monoclinic MgCd₂Zn₃O₆ (Pm), In substitutional on Cd (In_Cd) (site 1 of 2), 1/4 substitution; LDA (remark: doubtful: it includes the strain energy of another functional's geometry); substitution energy -0.95 eV